DFT results

compound, case, functional, remark, principal value of A(¹⁰¹Ru) closest to zero [MHz], principal component of the ruthenium-101 hyperfine interaction with the second-largest magnitude [MHz], principal component of the ruthenium-101 hyperfine interaction with the greatest magnitude [MHz], core-polarization contribution to the ¹⁰¹Ru Fermi-contact hyperfine term [MHz]
sapphire (aluminium oxide), "interstitial ruthenium (Ru_i), charge -1, spin 1/2, about C1 symmetry, nucleus: Ru with 4 O at 2.01 to 2.52 Å and 3 Al at 2.19 to 2.28 Å, part of the defect and with the most spin", HSE06, "transition-metal guests' couplings missed their lab check; this charge is never the stable one; the orbital term is left out, and may be large", -56.3, -108, -150, 15.1